Calculated properties

HSE06 predicts that RbBS₂ (No. 167) has a theoretical energy band gap of 3.86 eV.